Computed values

Formula	System	Functional	Remark	Isotropic ¹H hyperfine coupling [MHz]	Principal ¹H hyperfine value (smallest in size) [MHz]	Principal ¹H hyperfine value (middle in size) [MHz]	Principal ¹H hyperfine value (largest in size) [MHz]
amorphous InGaZnO4 (cooled at 270 K/ps)	H atom (neighbours Ga at 1.56 Å (which has 3 O); nearest O at 2.76 and 2.79 Å) at an O vacancy holding one H (charge 0; as H on metal; the missing O was bonded to 1 In, 1 Ga and 2 Zn; nearest metals Ga at 1.9 Å, Zn at 2.4 Å, Zn at 2.5 Å, In at 2.9 Å and Ga at 3.4 Å)	HSE06 on r2SCAN geometries	not checked against measurements; a learned potential made the glass; this form is never the stable one in HSE06	4.5	3.0	3.1	7.5